[HISS] Mg₂CdZn₂Se₅ [R3m, rhombohedral], (112̄0) face, 8.2 Å thick film: computed band-gap energy = 3.32 eV
[rVV10] VPt₃Te₈ [P3̄m1, trigonal], neutral point defect v_{Pt} (site 2 of 2), 36 atoms per supercell: average nearest-neighbor outward relaxation at the defect site = 0.002 Å, maximum host-atom displacement Δr_max = 0.111 Å
[PBEsol] LaTaO₄ [Cmc2₁, orthorhombic], point defect Cd_{Ta}, 1-in-4 replacement: total spin magnetic moment of the cell = 3 Bohr magnetons, maximum local spin moment = 0.604 Bohr magnetons
[r²SCAN+rVV10] Ge₅Te₆ [C2/m, monoclinic], point defect In_{Ge} (site 2 of 3), 1-in-15 replacement: substitution energy = -0.87 eV
[r²SCAN+D3(BJ)] NbSe₂ [P6̄m2, hexagonal], point defect Sn_{Se} (site 4 of 4), 1-in-24 replacement: substitution energy = 1.90 eV
[r²SCAN+D3(BJ)-ATM] Hf₄CN₃ [P3̄m1, trigonal]: density of states within about 0.2 eV of the Fermi energy = 0.226 states/eV per atom
[HSE06] elpasolite-type K2LiFeF6 [Fm-3m], neutral F interstitial, 30-atom cell: computed largest gap near E_F = 1.591 eV, computed HOMO-LUMO gap = 1.387 eV, total spin magnetic moment of the cell = 14 Bohr magnetons, maximum local spin moment = 4.241 Bohr magnetons
[r2SCAN] Co₄Cu₅AgAl₄ [P1̄, triclinic] (remark: doubtful: the cell and its end members may not have kept one structure): ΔH_mix relative to Co₂Ag₃Al₂ (C2/m) and Co₂Cu₃Al₂ (C2/m) = 13.16 meV per atom